compound, symmetry, functional, result
ordered In0.75Ga0.25Bi, P-4m2, r2SCAN, crystallographic density D_x 7.032 g/cm³; average nearest-neighbor distance ⟨d_NN⟩ 2.868 Å; cell length a 4.706 Å; c 13.33 Å; ⟨d⟩ from the Bi site to its 4 NNs 2.884 Å
silver tetraiodozincate, I-4, r2SCAN, crystallographic density D_x 5.211 g/cm³; average nearest-neighbor distance ⟨d_NN⟩ 2.693 Å; cell length a 6.310 Å; c 12.63 Å; ⟨d⟩ from the I site to its 3 NNs 2.777 Å